Within r2SCAN, LaPt3Ga2 (P6/mmm, hexagonal) is found to have an electrons per atom (filled shells, Ga 4s) of 1.1, a band centre from the Fermi level (filled shells, Ga 4s) of -7.59 eV, an electrons per atom (filled shells, Ga 4p) of 2.2 and a band centre from the Fermi level (filled shells, Ga 4p) of -4.14 eV.
Within r2SCAN + spin-orbit coupling, LaCuO3 (Pbcm, orthorhombic) is found to have a valence spin splitting of 0.00 meV, a valence spin splitting coefficient α of 0.00 eV Å, a conduction spin splitting of 0.00 meV and a conduction spin splitting coefficient α of 0.00 eV Å.
Within r2SCAN+U, CsFeCr2O8 (C2/m, monoclinic) is found to have a mean spins with what they induce (Fe) of 5 μB.
Pd3Au3Te8 (R-3m, rhombohedral) was studied in r2SCAN+rVV10, where its reflectance (450 nm) equals 56 %, its reflectance (550 nm) equals 53 %, its reflectance (633 nm) equals 49 % and its reflectance (650 nm) equals 50 %.
Within r2SCAN shifted to the HSE06 gap, HgVAsO6 (P312, trigonal) is found to have a refractive index at 589 nm (across c) of 2.65 and a refractive index at 589 nm (along c) of 2.54.
Pd2Cu2Au5 (P-1, triclinic) was studied in r2SCAN, where its colour CIELAB (L*) equals 81, its colour CIELAB (a*) equals 2, its colour CIELAB (b*) equals 6 and its colour CIELAB (C*) equals 6.
Within r2SCAN, ScZr3Zn8 (P3m1, trigonal) is found to have a mean Bader charge (Sc) of 1.39 e, a mean Bader charge (Zr) of 1.08 e and a mean Bader charge (Zn) of -0.58 e.
Within r2SCAN, CaY5Mg4 (P4/mmm, tetragonal) is found to have a net magnetic moment of 0.0 μB/atom.